## cesium protactinium selenide Cs5PaSe5 [#5]
r2SCAN+rVV10 results
band centre from the valence band top (filled shells, Se 4p): -1.02 eV